Computed values

Li2AgAsI6 [R-3]; MACE-MPA-0 (machine-learned potential); E_form: -0.73 eV/atom
NaInTe [Cmcm]; DFT (PBEsol); E_form: -0.54 eV/atom
Nb2Re2S7Te [Pm]; r²SCAN+rVV10 (remark: doubtful: it includes the strain energy of another functional's geometry); E_form: -0.94 eV/atom
TiBi [P63/mmc], P63/mmc starting geometry; RPA@r²SCAN; E_form: -0.18 eV/atom
CdScBi [P4/nmm]; DFT-LDA; E_form: -0.39 eV/atom
BiSeBr [P63mc]; vdW-DF3-opt2; E_form: -0.68 eV/atom
MoRh [Amm2]; MACE-MPA-0 (machine-learned potential); E_form: -0.11 eV/atom
Hf2NbTe6 [P-31c]; MS-PBEl (remark: doubtful: it includes the strain energy of another functional's geometry); E_form: -0.66 eV/atom
ZrTi3Si3Ge [Pm]; SG4; E_form: -0.89 eV/atom
Zn3TlFeO6 [R3m]; DFT (PBEsol); E_form: -1.23 eV/atom
InBiSe2 [C2/c]; WC (remark: doubtful: it includes the strain energy of another functional's geometry); E_form: -0.33 eV/atom
Ni3AuS [Pm-3m]; r²SCAN+rVV10; E_form: -0.02 eV/atom